Calculated properties

HSE predicts that Al2PtPd [P4/mmm] has a bulk modulus of 182 GPa.

GGA-PBEsol predicts that Cd2HgSe2Te [Cm] has a bulk modulus of 47 GPa.

BEEF-vdW predicts that Mg3CdB8 [P6/mmm] has a bulk modulus of 149 GPa.

GGA-PBEsol predicts that LiZnN [F-43m] has a bulk modulus of 126 GPa.